{"compound": "Y2NiFeO6", "space_group": "P21/c", "method": "r²SCAN+U", "zz component of the Y electric-field-gradient tensor in its principal axis system [×10²¹ V/m²]": -6.79, "yttrium electric field gradient (EFG) asymmetry parameter": 0.25, "zz component of the Ni electric-field-gradient tensor in its principal axis system [×10²¹ V/m²]": 1.67, "nickel electric field gradient (EFG) asymmetry parameter": 0.16, "magnitude of the Ni quadrupole coupling constant [MHz]": 6.55, "highest Ni NQR frequency [MHz]": 3.29}
{"compound": "Fr2WF6", "space_group": "I4/mmm", "method": "r²SCAN+U", "zz component of the Fr electric-field-gradient tensor in its principal axis system [×10²¹ V/m²]": 2.71, "francium electric field gradient (EFG) asymmetry parameter": 0.01, "zz component of the W electric-field-gradient tensor in its principal axis system [×10²¹ V/m²]": -26.7, "tungsten electric field gradient (EFG) asymmetry parameter": 0.00}
{"compound": "CH6MnN10", "space_group": "P2_1/c", "method": "r²SCAN+rVV10", "zz component of the Mn electric-field-gradient tensor in its principal axis system [×10²¹ V/m²]": -0.79, "manganese electric field gradient (EFG) asymmetry parameter": 0.08, "magnitude of the Mn quadrupole coupling constant [MHz]": 6.26, "highest Mn NQR frequency [MHz]": 1.88, "zz component of the C electric-field-gradient tensor in its principal axis system [×10²¹ V/m²]": 4.03, "carbon electric field gradient (EFG) asymmetry parameter": 0.11}
{"compound": "(NH4)2Fe3(P2O7)2·2H2O", "space_group": "P2_1/c", "method": "r²SCAN+U+rVV10", "zz component of the N electric-field-gradient tensor in its principal axis system [×10²¹ V/m²]": 1.52, "nitrogen electric field gradient (EFG) asymmetry parameter": 0.89, "magnitude of the N quadrupole coupling constant [MHz]": 0.749, "highest N NQR frequency [MHz]": 0.729}
{"compound": "Ti4Nb2Bi", "space_group": "C2", "method": "DFT (r2SCAN)", "zz component of the Bi electric-field-gradient tensor in its principal axis system [×10²¹ V/m²]": -12.9, "bismuth electric field gradient (EFG) asymmetry parameter": 0.88, "magnitude of the Bi quadrupole coupling constant [MHz]": 131, "highest Bi NQR frequency [MHz]": 20.4}
{"compound": "V2W4Mo3", "space_group": "P-3m1", "method": "DFT (r2SCAN)", "zz component of the V electric-field-gradient tensor in its principal axis system [×10²¹ V/m²]": 0.35, "vanadium electric field gradient (EFG) asymmetry parameter": 0.00, "magnitude of the V quadrupole coupling constant [MHz]": 0.437, "highest V NQR frequency [MHz]": 0.094}
{"compound": "tetragonal PdO", "space_group": "P42/mmc", "method": "DFT (r2SCAN)", "zz component of the O electric-field-gradient tensor in its principal axis system [×10²¹ V/m²]": 2.02, "oxygen electric field gradient (EFG) asymmetry parameter": 0.00, "magnitude of the O quadrupole coupling constant [MHz]": 1.25, "highest O NQR frequency [MHz]": 0.376}
{"compound": "BaMgSe2", "space_group": "Cmcm", "method": "r²SCAN+rVV10", "zz component of the Ba electric-field-gradient tensor in its principal axis system [×10²¹ V/m²]": 4.20, "barium electric field gradient (EFG) asymmetry parameter": 0.74, "magnitude of the Ba quadrupole coupling constant [MHz]": 24.0, "highest Ba NQR frequency [MHz]": 13.1, "zz component of the Mg electric-field-gradient tensor in its principal axis system [×10²¹ V/m²]": 0.75, "magnesium electric field gradient (EFG) asymmetry parameter": 0.43}
{"compound": "NH4ZrF5·H2O", "space_group": "P2_1/c", "method": "r²SCAN+rVV10", "zz component of the N electric-field-gradient tensor in its principal axis system [×10²¹ V/m²]": 0.71, "nitrogen electric field gradient (EFG) asymmetry parameter": 0.61, "magnitude of the N quadrupole coupling constant [MHz]": 0.349, "highest N NQR frequency [MHz]": 0.315, "zz component of the Zr electric-field-gradient tensor in its principal axis system [×10²¹ V/m²]": -8.49, "zirconium electric field gradient (EFG) asymmetry parameter": 0.41}
{"compound": "Ba2EuB6O12", "space_group": "R-3", "method": "DFT (r2SCAN)", "zz component of the Ba electric-field-gradient tensor in its principal axis system [×10²¹ V/m²]": 10.4, "barium electric field gradient (EFG) asymmetry parameter": 0.00, "magnitude of the Ba quadrupole coupling constant [MHz]": 59.2, "highest Ba NQR frequency [MHz]": 29.6, "zz component of the Eu electric-field-gradient tensor in its principal axis system [×10²¹ V/m²]": -17.8, "europium electric field gradient (EFG) asymmetry parameter": 0.00}
{"compound": "Hf7Co2Sn2", "space_group": "Imm2", "method": "DFT (r2SCAN)", "zz component of the Co electric-field-gradient tensor in its principal axis system [×10²¹ V/m²]": 6.24, "cobalt electric field gradient (EFG) asymmetry parameter": 0.47, "magnitude of the Co quadrupole coupling constant [MHz]": 63.3, "highest Co NQR frequency [MHz]": 13.3}
{"compound": "Rh4SnAs3", "space_group": "Imm2", "method": "DFT (r2SCAN)", "zz component of the Sn electric-field-gradient tensor in its principal axis system [×10²¹ V/m²]": -6.75, "tin electric field gradient (EFG) asymmetry parameter": 0.32}
{"compound": "TlPb2Br5", "space_group": "I4/mcm", "method": "r²SCAN+rVV10", "zz component of the Tl electric-field-gradient tensor in its principal axis system [×10²¹ V/m²]": -0.037, "thallium electric field gradient (EFG) asymmetry parameter": 0.00, "zz component of the Pb electric-field-gradient tensor in its principal axis system [×10²¹ V/m²]": 14.5, "lead electric field gradient (EFG) asymmetry parameter": 0.70}
{"compound": "Pb3Ga2I8", "space_group": "C2/m", "method": "r²SCAN+rVV10", "zz component of the Ga electric-field-gradient tensor in its principal axis system [×10²¹ V/m²]": 1.73, "gallium electric field gradient (EFG) asymmetry parameter": 0.80, "magnitude of the Ga quadrupole coupling constant [MHz]": 7.14, "highest Ga NQR frequency [MHz]": 3.93}
{"compound": "YCo2Ga", "space_group": "R-3m", "method": "DFT (r2SCAN)", "zz component of the Y electric-field-gradient tensor in its principal axis system [×10²¹ V/m²]": -11.3, "yttrium electric field gradient (EFG) asymmetry parameter": 0.00, "zz component of the Co electric-field-gradient tensor in its principal axis system [×10²¹ V/m²]": 4.70, "cobalt electric field gradient (EFG) asymmetry parameter": 0.00, "magnitude of the Co quadrupole coupling constant [MHz]": 47.8, "highest Co NQR frequency [MHz]": 10.2}
{"compound": "La3AgGeS7", "space_group": "P6_3", "method": "DFT (r2SCAN)", "zz component of the Ag electric-field-gradient tensor in its principal axis system [×10²¹ V/m²]": 16.2, "silver electric field gradient (EFG) asymmetry parameter": 0.00, "zz component of the La electric-field-gradient tensor in its principal axis system [×10²¹ V/m²]": -7.07, "lanthanum electric field gradient (EFG) asymmetry parameter": 0.96, "magnitude of the La quadrupole coupling constant [MHz]": 35.2, "highest La NQR frequency [MHz]": 6.80}